DFT results

Compound, Space group, Case, Functional, Surface energy σ [J m-2]
Ti5Mo, P-1, "(110) surface, 10.5 Å film", r2SCAN+SOC, 2.40
tetragonal Ta₃Mo₄(001), No. 139, 11.2 Å film, DFT (r2SCAN), 4.08